Simulation summary

antipolar orthorhombic (Pbca) ZrO2 with Cd on 9.38% of the cation sites and compensating vacancies on 4.69% of the O sites (stress-free, one quasi-random Zr29Cd3O61 cell) was studied in HSE06 on r2SCAN+rVV10 geometries (remark: not checked against measurements), where its calculated VBM–CBM gap (counting any defect levels) equals 4.7 eV.
wurtzite AlN alloyed with Ga and La at 12.5% and 12.5% of the cation sites, respectively (fully relaxed, single Al₃₆Ga₆La₆N₄₈ SQS) was studied in r2SCAN+rVV10 (remark: the same calculation in HSE06 missed its lab check), where its calculated VBM–CBM gap (counting any defect levels) equals 2.8 eV.
monoclinic (P21/c) HfO₂ where Nb occupies 3.12% of the cation sites and N occupies 1.56% of the anion sites (fully relaxed, single Hf₃₁NbO₆₃N SQS) was studied in LDA (remark: not checked against measurements), where its calculated VBM–CBM gap (counting any defect levels) equals 3.3 eV.
CuP₁₀ (copper phosphide) (P1̄, No. 2) was studied in r2SCAN+rVV10//rev-vdW-DF2 (remark: on a k-mesh that can miss the band edges), where its calculated VBM–CBM gap equals 1.1 eV.
Al-doped t-HfO₂ (P42/nmc, 6.25% cation substitution, 1.56% of O sites vacant for charge compensation, dopants filling successive cation planes normal to the polar-phase c axis) (relaxed lattice, Hf₃₀Al₂O₆₃ simulation cell) was studied in r2SCAN+rVV10 (remark: not checked against measurements; the tetragonal cell is distorted, and is tetragonal only on average), where its calculated VBM–CBM gap (counting any defect levels) equals 4.8 eV.
indium and niobium co-doped tetragonal-phase HfO₂ (P42/nmc), at 6.25% and 6.25% of cation sites, respectively (fully relaxed, single Hf₂₈In₂Nb₂O₆₄ SQS) was studied in r2SCAN (remark: not checked against measurements; the tetragonal cell is distorted, and is tetragonal only on average), where its calculated VBM–CBM gap (counting any defect levels) equals 3.6 eV.
Within HSE06 on r2SCAN+rVV10 geometries, Y/Ga co-doped Hf₀.₅Zr₀.₅O₂ (3.12/3.12 cat.%, antipolar o-phase, Pbca) with 1.56% of its O sites vacant for charge balance (fully relaxed, single Hf₁₅Zr₁₅YGaO₆₃ SQS) (remark: not checked against measurements) is found to have a calculated VBM–CBM gap (counting any defect levels) of 5.3 eV.
hexagonal 4H-BaZrO₃ (relaxed to zero stress, P31c symmetry) was studied in HSE06 on r2SCAN+rVV10 geometries (remark: not checked against measurements; the 4H hexagonal cell's phonons weren't tested), where its calculated VBM–CBM gap equals 4.8 eV.
Sc-doped monoclinic HfO₂ (P21/c) with Sc on 12.5% of cation sites and charge-compensating vacancies on 3.12% of O sites (epitaxial constraint: polar phase (001), biaxial strain +2%, orientation of lowest energy for this phase, 1 SQS, Hf₂₈Sc₄O₆₂) was studied in r2SCAN+rVV10 (remark: not checked against measurements), where its calculated VBM–CBM gap (counting any defect levels) equals 3.9 eV.
calcium-doped tetragonal ZrO₂ (space group P42/nmc) with Ca on 3.12% of its cation sites and compensating vacancies on 1.56% of its O sites (epitaxial constraint: polar phase (111), biaxial strain +2%, orientation of lowest energy for this phase, 1 SQS, Zr₃₁CaO₆₃) was studied in HSE06 on r2SCAN+rVV10 geometries (remark: not checked against measurements; the tetragonal cell is distorted, and is tetragonal only on average), where its calculated VBM–CBM gap (counting any defect levels) equals 5.5 eV.
Within PBEsol, rock salt Al0.75Sc0.25N with Y on 16.7% of the cation sites (stress-free, one quasi-random Al28Sc12Y8N48 cell) (remark: the same calculation in HSE06 missed its lab check) is found to have a calculated VBM–CBM gap (counting any defect levels) of 0.8 eV.
Within HSE06, tetragonal (P42/nmc) ZrO2 with Ca on 3.12% of the cation sites and Mo on 3.12% of the cation sites (stress-free, one quasi-random Zr30CaMoO64 cell) (remark: not checked against measurements) is found to have a calculated VBM–CBM gap (counting any defect levels) of 4.0 eV.
Within HSE06 on r2SCAN+rVV10 geometries, antipolar orthorhombic (Pbca) Hf0.5Zr0.5O2 with Si on 6.25% of the cation sites (clamped to the polar phase's (111) plane at -2% biaxial strain, in its own lowest orientation, one quasi-random Hf15Zr15Si2O64 cell) (remark: not checked against measurements) is found to have a calculated VBM–CBM gap (counting any defect levels) of 5.3 eV.
Within r2SCAN+rVV10, antipolar Pbca-Hf₀.₅Zr₀.₅O₂ with 6.25% of the host cations replaced by ytterbium and 1.56% of the oxygen sites left vacant to compensate (fully relaxed, single Hf₁₅Zr₁₅Yb₂O₆₃ SQS) (remark: not checked against measurements; 4f levels left out) is found to have a calculated VBM–CBM gap (counting any defect levels) of 3.9 eV.
Within PBEsol, manganese-doped tetragonal HfO₂ (space group P42/nmc) with Mn on 6.25% of its cation sites and compensating vacancies on 3.12% of its O sites (fully relaxed, single Hf₃₀Mn₂O₆₂ SQS) (remark: not checked against measurements; the tetragonal cell is distorted, and is tetragonal only on average) is found to have a calculated VBM–CBM gap (counting any defect levels) of 2.0 eV.
Within rev-vdW-DF2, a nanosheet of MoS₂ with 5 layers arranged as AbA BcB AbA CaC AcA (stacking written from the bottom layer up, anion sites capitalized) (remark: not checked against measurements) is found to have a calculated VBM–CBM gap of 0.9 eV.
rock-salt-structured MgO with Mg-site Sr substitution (4 in 16 f.u.) (SG Cm, 1 SQS cell, unstressed) was studied in PBEsol (remark: not checked against measurements; its symmetry isn't settled), where its calculated VBM–CBM gap equals 3.0 eV.
a 5-layer stack of WSe2 in AbA BaB AcA CbC BcB stacking (sites lettered from the bottom, anions in capitals) was studied in LDA (remark: not checked against measurements), where its calculated VBM–CBM gap equals 0.9 eV.
Within DD-PBE0 on r2SCAN+rVV10 geometries, rutile TiO2 with 2 Sc for Ti and 1 O vacancy in 8 formula units (lowest arrangement found, (110) film clamped to the lattice of MoO2, space group Cm) (remark: not checked against measurements; for one orientation of the dopants) is found to have a calculated VBM–CBM gap of 4.3 eV.
wurtzite-structure ZnO with 33.3% of its cation sites occupied by Ca (fully relaxed, single Zn₃₂Ca₁₆O₄₈ SQS) was studied in HSE06 (remark: this method missed its lab check), where its calculated VBM–CBM gap (counting any defect levels) equals 3.3 eV.
Within HSE06 on r2SCAN+rVV10 geometries, wurtzite GaN alloyed with Zn and Mo at 12.5% and 4.17% of the cation sites, respectively (zero external stress, single Ga₄₀Zn₆Mo₂N₄₈ SQS cell, concerted ferroelectric switching via layered hexagonal geometry) is found to have a calculated VBM–CBM gap (at the transition state) of 1.7 eV.
O-deficient, N-doped monoclinic ZrO₂ (P21/c), 3.12% of anion sites holding N and 1.56% of O sites empty for charge neutrality (clamping: polar-phase (001) plane at +2% biaxial strain, orientation: lowest in energy for this phase, cell: Zr₃₂O₆₁N₂) was studied in HSE06 on r2SCAN+rVV10 geometries (remark: not checked against measurements), where its calculated VBM–CBM gap (counting any defect levels) equals 4.8 eV.
wurtzite-structure GaN with 50% of its cation sites occupied by Sc ((0001) film, +2% epitaxial strain, one Ga₂₄Sc₂₄N₄₈ SQS supercell) was studied in HSE06 on r2SCAN+rVV10 geometries (remark: this method missed its lab check), where its calculated VBM–CBM gap (counting any defect levels) equals 3.4 eV.
Within HSE06 on r2SCAN+rVV10 geometries, Hf₀.₅Zr₀.₅O₂ (polar orthorhombic Pca2₁) doped with Sr on 6.25% of the cation sublattice and charge-balanced by vacancies on 3.12% of O sites (fully relaxed, single Hf₁₅Zr₁₅Sr₂O₆₂ SQS) (remark: not checked against measurements) is found to have a calculated VBM–CBM gap (counting any defect levels) of 5.1 eV.